Computed values

Calculations on monoclinic sodium cobalt tin oxide (Na2CoSnO4) (C2/m, monoclinic) (+2% biaxial strain in the (001) plane) with GGA-PBE yield a mean atomic volume of 12.1 A^3/atom. With PBE+D3(BJ), we obtain for monoclinic ZrPtS2Se2 (C2/m, monoclinic) (-0.5% biaxial strain in the (100) plane) a mean atomic volume of 20.8 A^3/atom.